r²SCAN predicts that Ba2La2Cu2S4TeSe in Amm2 (remark: doubtful: the cell and its end members may not have kept one structure) has an energy of mixing from BaLaCuS2Se and BaLaCuS2Te in the Cmcm structure of 5.507 meV/atom.